Relaxed structures from a DFT study of Ga on As's site next to a vacancy of As in GaAs (F-43m)

They can include metastable forms and reference structures, such as a clean host or a free molecule. Learned potentials proposed many of the starting structures, and made any amorphous part.

A periodic cell (As126Ga129, charge -1), relaxed in r2SCAN:
255
Lattice="-11.3357 11.3357 11.3357 11.3357 -11.3357 11.3357 11.3357 11.3357 -11.3357" pbc="T T T"
Ga 11.339 8.506 -8.502
As 7.098 7.112 -7.082
As 9.921 9.929 -7.092
As 7.09 12.755 -7.079
Ga 11.336 5.67 -5.665
Ga 8.514 8.52 -5.664
Ga 14.17 8.496 -5.675
Ga 5.667 11.336 -5.668
Ga 5.694 5.71 -5.647
As 9.917 7.085 -4.251
As 12.739 9.907 -4.275
As 7.08 4.257 -4.232
As 4.243 7.097 -4.235
As 7.087 9.925 -4.248
As 4.256 18.407 -4.238
Ga 5.679 2.825 -2.801
Ga 11.336 2.835 -2.833
Ga 17.014 2.839 -2.841
Ga 2.812 5.687 -2.81
Ga 8.505 5.672 -2.825
Ga 14.171 5.664 -2.842
Ga 5.669 8.511 -2.828
Ga 11.333 8.503 -2.836
Ga 8.507 11.338 -2.829
Ga 5.662 14.168 -2.843
Ga 2.833 16.994 -2.825
As 7.102 1.413 -1.393
As 9.92 4.248 -1.413
As 4.246 4.26 -1.41
As 15.59 4.25 -1.423
As 1.402 7.113 -1.396
As 7.082 7.088 -1.412
As 12.751 7.072 -1.433
As 4.246 9.924 -1.412
As 9.924 9.919 -1.415
As 7.074 12.755 -1.431
As 4.252 15.58 -1.412
As 1.415 18.404 -1.403
Ga 11.339 -0.004 0.002
Ga 17.003 0.008 -0.009
Ga 2.819 2.84 -0.006
Ga 8.513 2.83 0.015
Ga 14.173 2.837 -0.002
Ga 5.662 5.67 0.004
Ga 11.338 5.668 -0.001
Ga 16.996 5.673 0.004
Ga 2.826 8.516 0.012
Ga 8.502 8.506 0.001
Ga 14.168 8.488 -0.025
Ga 5.672 11.339 0
Ga 2.836 14.16 0.003
Ga 8.499 14.152 -0.006
Ga -0.001 16.989 0.005
Ga 5.673 16.995 0.007
Ga 2.835 19.829 0.003
As 18.417 -1.411 1.411
As 4.245 1.417 1.411
As 9.928 1.412 1.426
As 15.586 1.418 1.42
As 7.081 4.248 1.417
As 1.394 4.271 1.408
As 12.758 4.253 1.417
As 4.245 7.091 1.419
As 9.912 7.074 1.412
As 1.408 9.929 1.428
As 7.089 9.926 1.418
As 12.757 9.872 1.397
As 4.256 12.753 1.426
As 1.416 15.576 1.422
Ga 5.663 -2.827 2.837
Ga 17 -2.826 2.828
Ga 2.828 0.003 2.83
Ga 8.503 -0.008 2.836
Ga 14.165 0 2.836
Ga 19.835 0.006 2.827
Ga -0.002 2.839 2.829
Ga 5.662 2.831 2.831
Ga 11.343 2.835 2.835
Ga 17.006 2.838 2.837
Ga -2.833 5.673 2.834
Ga 2.823 5.671 2.829
Ga 8.496 5.664 2.833
Ga 14.17 5.676 2.837
Ga -0.021 8.507 2.833
Ga 5.67 8.507 2.828
Ga 11.315 8.494 2.839
Ga 2.836 11.335 2.841
Ga 8.529 11.338 2.828
Ga -0.004 14.164 2.835
Ga 5.684 14.171 2.841
Ga -2.819 17.029 2.849
Ga 2.838 16.996 2.834
As 4.244 -1.41 4.248
As 1.415 1.423 4.245
As 7.082 1.413 4.246
As 4.239 4.248 4.244
As 9.922 4.25 4.246
As 1.407 7.089 4.249
As 7.074 7.079 4.244
As -1.447 9.929 4.237
As 1.416 18.415 4.245
As 7.075 -4.235 4.252
As 9.919 -1.426 4.251
As 15.583 -1.417 4.253
As 12.745 1.414 4.259
As -1.415 4.253 4.251
As 15.586 4.253 4.253
As 12.751 7.085 4.256
As 4.254 9.916 4.256
As 9.911 9.904 4.263
As -4.259 12.72 4.279
As 1.415 12.753 4.252
As 7.103 12.755 4.251
As -1.42 15.584 4.254
As 4.258 15.591 4.257
Ga 5.675 -5.658 5.68
Ga 8.495 -2.831 5.677
Ga 14.161 -2.846 5.66
Ga -0.001 0.007 5.661
Ga 5.655 0.009 5.671
Ga 11.321 -0.003 5.678
Ga -2.821 2.833 5.68
Ga 2.837 2.827 5.67
Ga 8.505 2.832 5.656
Ga 14.165 2.835 5.667
Ga -5.664 5.672 5.666
Ga 0.002 5.665 5.673
Ga 5.658 5.668 5.652
Ga 11.334 5.67 5.669
Ga -2.841 8.5 5.667
Ga 2.834 8.495 5.671
Ga 8.496 8.495 5.654
Ga 14.164 8.494 5.698
Ga -0.013 11.335 5.654
Ga 5.682 11.34 5.662
Ga -2.834 14.184 5.693
Ga 2.839 14.168 5.665
As 12.773 -7.059 7.107
As 4.252 -4.234 7.098
As 9.917 -4.249 7.083
As 7.072 -1.408 7.089
As 12.743 -1.423 7.086
As -1.395 1.419 7.103
As 4.246 1.418 7.096
As 9.894 1.415 7.1
As 15.579 1.416 7.08
As 1.423 4.244 7.09
As 12.748 4.248 7.088
As -4.245 4.253 7.086
As 7.093 4.262 7.056
As -1.417 7.086 7.084
As 4.25 7.07 7.094
As 9.919 7.088 7.085
As -4.257 9.917 7.086
As 1.411 9.922 7.074
As 7.092 9.919 7.082
As 12.74 9.902 7.103
As -1.421 12.745 7.09
As -7.074 12.773 7.131
As 4.257 12.754 7.08
As 1.418 15.581 7.08
Ga 8.495 -5.654 8.507
Ga 5.655 -2.795 8.533
Ga 11.313 -2.827 8.51
Ga 2.807 -0.028 8.488
Ga 8.457 0.01 8.531
Ga 14.164 -0.004 8.499
Ga 0.035 2.828 8.539
Ga 11.328 2.83 8.501
Ga 5.692 2.861 8.48
Ga 2.839 5.642 8.523
Ga -2.818 5.659 8.51
Ga 8.502 5.669 8.489
Ga -5.664 8.495 8.512
Ga 0.006 8.5 8.496
Ga 5.67 8.506 8.493
Ga 11.346 8.491 8.512
Ga -2.84 11.326 8.511
Ga 2.834 11.339 8.492
Ga 8.522 11.355 8.479
As 9.913 -7.08 9.913
As 7.068 -4.232 9.927
As 9.891 -1.401 9.93
As 7.014 1.423 9.949
As 12.748 1.414 9.919
As -1.399 4.242 9.93
As 4.26 4.2 9.938
As 9.91 4.249 9.918
As -4.241 7.075 9.925
As 1.429 7.087 9.909
As 7.084 7.084 9.912
As -7.084 9.912 9.926
As -1.41 9.911 9.92
As 4.251 9.923 9.912
As 9.917 9.919 9.912
As 1.418 12.751 9.917
As 7.089 12.753 9.912
As 4.232 -1.366 9.95
As 1.461 1.39 9.953
Ga 8.499 -8.495 11.33
Ga 11.295 -5.634 11.334
Ga 11.326 0.003 11.339
Ga 8.495 2.809 11.311
Ga 0.102 5.594 11.333
Ga 5.64 5.68 11.312
Ga -2.799 8.468 11.343
Ga 2.838 8.504 11.331
Ga 8.498 8.509 11.327
Ga -5.661 11.323 11.341
Ga 8.396 -2.737 11.352
Ga 0.003 -0.004 11.356
Ga 5.271 0.378 11.432
Ga 3.133 2.526 11.418
As 9.917 -9.914 12.747
As 9.859 -4.197 12.744
As 6.9 -1.252 12.702
As -1.42 1.435 12.739
As 1.546 4.116 12.694
As 7.1 4.276 12.72
As -1.366 7.034 12.743
As 9.921 7.09 12.745
As -9.921 9.919 12.747
As 7.084 -7.082 12.753
As 4.249 -4.246 12.752
As 9.906 1.419 12.755
As -4.241 4.252 12.754
As -7.083 7.081 12.756
As 4.249 7.088 12.754
As -4.234 9.899 12.751
As 1.417 9.914 12.755
Ga 8.458 -0.013 14.127
Ga 2.822 5.633 14.129
Ga 5.681 -2.817 14.153
Ga 0.044 2.815 14.171
Ga -2.834 5.682 14.181
Ga 0.004 8.483 14.17
Ga 2.628 -0.085 14.36
Ga 5.871 3.087 14.413
As -1.414 4.268 15.549
As 7.087 -4.247 15.575
As 4.259 -1.455 15.584
Ga 1.424 1.532 15.58
As 1.422 7.06 15.576
As 4.225 4.301 15.654
Ga 0.104 0.006 16.906
Ga 5.608 -0.012 17.037
Ga -2.79 2.838 16.993
Ga 2.801 2.787 17.021
Ga -0.003 5.647 17.002
As -1.378 1.389 18.385
As -4.236 4.251 18.414
Ga 2.831 -0.01 19.836
Ga -0.002 2.839 19.811
As 1.411 1.421 21.247
Ga -0.003 0.003 22.662
